Calculated properties

Task: estimate the HSE result for Pt₅Sn in Cmmm, #65 (remark: doubtful: it includes the strain energy of another functional's geometry).
Answer: formation energy from the elements -0.3 eV per atom

Q: What does HISS give for SrNi₂Ge (112̄0) in R3̄m, #166 (slab thickness = 8.2 Å) (remark: doubtful: it includes the strain energy of another functional's geometry)?
A: The surface energy per unit area is 1.2 J/m^2.

Q: What does PET-OMat-S (machine-learned potential) give for Pt₃Ni₇ in C2/m, #12?
A: The softest optical mode frequency at q = 0 (negative if unstable) is 82.54 cm⁻¹.

Task: estimate the r²SCAN result for NaCu₂CaYS₄ in P4̄2m, #111.
Answer: formation energy from the elements -1.2 eV per atom

Q: What does DFT-LDA give for MnFe₂Ni (112̄0) in P3m1, #156 (slab thickness = 6.1 Å)?
A: The average DOS within approximately ±0.2 eV of the Fermi level is 1.068 states/eV per atom, the degree of spin polarisation around E_F is -55.16 % and the max. atomic spin moment m_s is 4.190 μ_B.

Q: What does r²SCAN give for Mn3Fe4 in R3 (remark: doubtful: the cells may be in different spin or electronic states, so their differences needn't come from the stated change)?
A: The unit-cell parameter a is 10.58 Å and the c-axis length is 2.427 Å.

Q: What does PET-OMat-S (machine-learned potential) give for Ba₂CoVO₆ in Fm3̄m, #225?
A: The c11 is -822.4 GPa, the c12 is 625.3 GPa, the c44 is 99.93 GPa and the highest Gamma-point phonon wavenumber of the calculated cell is 670.9 cm⁻¹.

Q: What does r²SCAN give for LaRhSb₂ (101) in P4/nmm, #129 (slab thickness = 12.0 Å)?
A: The surface energy per unit area is 0.7 J/m^2.